DFT results

SevenNet-l3i5 (machine-learned potential) run on Zr2CSb (P63/mmc) finished: polycrystalline shear modulus in the Voigt-Reuss-Hill approximation = 48.84 GPa, Young's modulus E in the Hill approximation = 130.9 GPa, c11 = 203.5 GPa, c12 = 98.13 GPa, c13 = 107.1 GPa, c33 = 200.2 GPa
SevenNet-l3i5 (machine-learned potential) run on La2Cu3Si (Pmm2, #25) finished: polycrystalline shear modulus in the Voigt-Reuss-Hill approximation = 19.67 GPa, Young's modulus E in the Hill approximation = 54.19 GPa, Poisson's ratio from the Hill-averaged bulk and shear moduli = 0.378, longitudinal sound velocity vl (polycrystalline) = 3.925 km/s, isotropic aggregate VS = 1.740 km/s, Debye temperature derived from elastic moduli = 211.4 K
PET-OMat-S (machine-learned potential) run on InGa4As2Sb3 (R3m) finished: polycrystalline shear modulus in the Voigt-Reuss-Hill approximation = 28.31 GPa, Young's modulus E in the Hill approximation = 70.77 GPa, c11 = 89.87 GPa, c12 = 28.93 GPa, c13 = 22.46 GPa, c33 = 97.19 GPa
PET-OMat-S+D3(BJ) (machine-learned potential) run on Ag2ZnSiSe4 (Pmn2_1, #31) finished: polycrystalline shear modulus in the Voigt-Reuss-Hill approximation = 16.54 GPa, Young's modulus E in the Hill approximation = 45.05 GPa, ω_max(Γ) of the simulation cell = 422.6 cm-1, Poisson's ratio from the Hill-averaged bulk and shear moduli = 0.362, longitudinal sound velocity vl (polycrystalline) = 3.743 km/s, isotropic aggregate VS = 1.740 km/s
rigid-ion Morse (force field) run on Mg2SiGeO6 (C2/m) finished: polycrystalline shear modulus in the Voigt-Reuss-Hill approximation = 71.95 GPa, Young's modulus E in the Hill approximation = 193.1 GPa, ω_max(Γ) of the simulation cell = 877.2 cm-1, formation energy referenced to the Cmcm phases of MgSiO3 and MgGeO3 = 4.550 meV atom⁻¹, Poisson's ratio from the Hill-averaged bulk and shear moduli = 0.342, longitudinal sound velocity vl (polycrystalline) = 8.153 km/s
PET-OMat-S+D3(BJ) (machine-learned potential) run on GaAl3SbAs3 (P3m1, #156) finished: polycrystalline shear modulus in the Voigt-Reuss-Hill approximation = 33.52 GPa, Young's modulus E in the Hill approximation = 85.76 GPa, c11 = 110.7 GPa, c12 = 44.33 GPa, c13 = 34.81 GPa, c33 = 134.4 GPa
MACE-MPA-0 (machine-learned potential) run on WCu4Al (Cmmm, #65) finished: polycrystalline shear modulus in the Voigt-Reuss-Hill approximation = 53.94 GPa, Young's modulus E in the Hill approximation = 144.6 GPa, Poisson's ratio from the Hill-averaged bulk and shear moduli = 0.341, longitudinal sound velocity vl (polycrystalline) = 4.752 km/s, isotropic aggregate VS = 2.337 km/s, Debye temperature derived from elastic moduli = 332.0 K
MACE-MPA-0 (machine-learned potential) run on Ba2V2Se2OF2 (I4/mmm, #139) (remark: not the ground state) finished: polycrystalline shear modulus in the Voigt-Reuss-Hill approximation = 45.37 GPa, Young's modulus E in the Hill approximation = 115.1 GPa, c11 = 130.9 GPa, c12 = 56.37 GPa, c13 = 57.25 GPa, c33 = 142.5 GPa